DFT results

monoclinic Li2BeB2O5 (C2, monoclinic) | HSE06 | calculated band gap E_g: 8.89 eV
monoclinic MnScO3 (P2_1/c, monoclinic) | PBE | calculated band gap E_g: 0.42 eV